DFT results

Within optB88-vdW//rev-vdW-DF2, the CH₃CH₂CH₂ adsorbate on a Ni/Si-terminated NiSi(010) slab (bulk axes b < a < c) (remark: the same calculation in rev-vdW-DF2 missed its lab check) is found to have a formation energy (against CH4(g) and H2(g)) of 0.87 eV.

Within r2SCAN-D4/SMD//B3LYP-D4 with 12 explicit outer waters, the aqueous-phase ligand exchange between [TaO(OH)₃(H₂O)₂] and H₂O₂ yielding [Ta(O₂)(OH)₃(H₂O)₂] + H₂O (ligand, in any protonation state: peroxide) (remark: not checked against measurements, and ωB97M-V/SMD's mean absolute error on binding constants is 1.8 log units) is found to have a log10 of the equilibrium constant at 25 °C of 4.6.

oxygen interstitial in a-InGaZnO₄ (peroxide site, bond lengths at q = 0: O(1)–Ga 1.91 Å, O(1)–Ga 2.08 Å, O(2)–Zn 2.00 Å, O(2)–In 2.17 Å) was studied in HSE06 (relaxed in HSE06) (remark: a learned potential made the glass; not checked against measurements, and a related check on crystals missed; the RPA puts such levels lower in energy; one site in one model; includes a lasting rearrangement of the glass), where its transition level below conduction band (0/-2) equals 1.05 eV.

Within PBEsol, a 6-atom Ru cluster on Si(111), with one CH3 on each top Si atom (lowest form found, unreacted with the surface) (remark: the same calculation in r2SCAN+rVV10 missed its lab check; rests on an intact structure that is metastable against reacting with the surface) is found to have an energy to split into adsorbed clusters of 3 and 3 atoms of 7.56 eV.

initially bare Al(110), after adsorbing 2.2 N per nm² (0.90 nm² cell) was studied in r2SCAN+rVV10 (remark: a rebuilt layer, which a real surface needn't reach; from a provisional projection), where its mean ICOHP of the intact back bonds to Al before the modification (surface Al bonded to 1 N of the added atoms) equals -1.82 eV and its mean ICOHP of the intact back bonds to Al after the modification (surface Al bonded to 1 N of the added atoms) equals -1.57 eV.

Within PBEsol, the band of the antisymmetric Si-O stretch of O bonded to two Si (one mode per cell) at the reacting site after the step O-H* + SiH2I2 → O-SiH2I* + HI on OH-terminated α-cristobalite SiO₂(101) with 4.9 single Si-OH groups per nm² (cell area 1.6 nm²) (remark: not checked against measurements; the product may have lower forms) is found to have an infrared intensity (per cell, field normal to the surface) of 300 km/mol.

Within r2SCAN+rVV10, the etch step CCl4(g) → CCl3 (on 2 Ta) + Cl (on 1 Ta), where the CCl3 is held only through its Cl, with no bond from its C to the surface (CCl4 breaking its C-Cl bond) on bare cubic TaN(100), distorted (1.54 nm² surface cell) (remark: not checked against measurements; a far lower form of the product probably exists; its electronic state is in doubt; the ideal slab's distortion is peculiar to this cell) is found to have a reaction energy (from the separated reactants to the product) of -3.86 eV.

Within transition-state theory on optB88-vdW//r2SCAN+rVV10, the reaction C6H9* + H2O → hexyne + OH* at a full inhibitor layer of 3-hexyne (bound by hexyne → C6H9* + ½ H2; 3.4 per nm²) on bare W(110) (1.48 nm² cell, gas at 10 Pa) (remark: r2SCAN+rVV10 missed its lab check on layers' densities and losses) is found to have a Arrhenius activation energy of the reaction from the adsorbed state (250 °C) of 0.08 eV, a log10 of the rate constant of the reaction from the adsorbed state in s⁻¹ (250 °C) of 11.6, a log10 of the reverse rate constant in s⁻¹ (250 °C) of 4.0, a Arrhenius activation energy of desorption of the gaseous product (250 °C) of 2.98 eV, a log10 of the rate constant of desorption of the gaseous product in s⁻¹ (250 °C) of -8.3 and a log10 of the reaction probability per collision (250 °C) of -15.8.